| Crystal | Symmetry | Theory | Reflectance (450 nm) [%] | Reflectance (550 nm) [%] | Reflectance (633 nm) [%] | Reflectance (650 nm) [%] |
|---|---|---|---|---|---|---|
| Hf4CuSnC2 | #187 | r²SCAN | 41 | 47 | 45 | 47 |
| Hf3CN2 | #71 | r²SCAN | 18 | 68 | 84 | 86 |
| BaCaMg2Ag4 | R-3m | r²SCAN | 69 | 70 | 74 | 75 |
| La8PdAu2 | #12 | r²SCAN | 60 | 66 | 67 | 67 |
| La3RhCu2In3 | #189 | r²SCAN | 54 | 53 | 55 | 54 |
| Au5Sb | P4/mmm | r²SCAN | 61 | 67 | 70 | 70 |
| La2IrSn2 | #12 | r²SCAN | 45 | 46 | 44 | 45 |
| TiCoCuZn | #216 | r²SCAN | 48 | 49 | 51 | 50 |
| BiSc2MoO8 | Cmmm | r²SCAN | 22 | 21 | 18 | 17 |
| LaRu4Sb12 | #204 | r²SCAN | 55 | 52 | 52 | 52 |
| SmAgPb | P63mc | r²SCAN | 48 | 54 | 57 | 58 |
| Pt4Cu3Al | #139 | r²SCAN | 55 | 57 | 58 | 58 |
| La6As3P2O | #12 | r²SCAN+rVV10 | 30 | 30 | 33 | 33 |
| YNiCu11 | #12 | r²SCAN | 57 | 64 | 66 | 67 |
| La2Cu | #63 | r²SCAN | 58 | 66 | 68 | 68 |
| La2Ag4Al5 | #71 | r²SCAN | 58 | 57 | 56 | 56 |
| CaMg3In2 | #12 | r²SCAN | 71 | 70 | 70 | 69 |
| Ca2Rh5B4 | #69 | r²SCAN | 44 | 48 | 54 | 55 |
| Ca2Ni3AgSb4 | #115 | r²SCAN | 42 | 29 | 41 | 44 |
| La2NiS | Cmcm | r²SCAN | 41 | 48 | 54 | 55 |
| AgHg6F12 | #148 | r²SCAN | 5 | 3 | 2 | 2 |
| ZrTi6Bi6 | #191 | r²SCAN | 51 | 50 | 52 | 53 |
| La2Ir4AuSn3 | #115 | r²SCAN | 51 | 47 | 53 | 55 |
| BaPd2Al3 | #63 | r²SCAN | 50 | 51 | 55 | 55 |
| CaZn2Ga | #38 | r²SCAN | 62 | 60 | 65 | 66 |
| MgFeGa | P4/nmm | r²SCAN | 48 | 51 | 57 | 57 |
| ZnAl2 | I4/mmm | r²SCAN | 87 | 85 | 76 | 74 |
| Y3MgAu2 | #123 | r²SCAN | 42 | 50 | 54 | 56 |
| BiCuIn4Se8 | R3m | r²SCAN+rVV10 | 36 | 34 | 34 | 34 |
| Li3Ag2Ge3 | #224 | r²SCAN | 72 | 77 | 77 | 78 |
| LaIr4Sn6 | #121 | r²SCAN | 49 | 49 | 43 | 43 |
| RhPd2AgIn4 | #166 | r²SCAN | 44 | 48 | 55 | 56 |